DFT results

detailed balance with unit sticking on r2SCAN+rVV10//rev-vdW-DF2 run on Al(C₂H₅)I₂* on Al/Cu-terminated η2-CuAl(001), Miller indices in the b < c < a setting (remark: the same calculation in rev-vdW-DF2 missed its lab check on binding energies) finished: log10 k_des (s⁻¹) at 200 °C = -7.3, log10 k_des (s⁻¹) at 300 °C = -2.9, log10 k_des (s⁻¹) at 400 °C = 0.1
detailed balance with unit sticking on r2SCAN+rVV10//rev-vdW-DF2 run on SiH3Br adsorbed on Si-terminated HfSi(210) (axes b < c < a) (remark: the same calculation in rev-vdW-DF2 missed its lab check on binding energies; some starts fell apart, so it may be short-lived) finished: log10 k_des (s⁻¹) at 200 °C = -2.7, log10 k_des (s⁻¹) at 300 °C = 0.7, log10 k_des (s⁻¹) at 400 °C = 3.0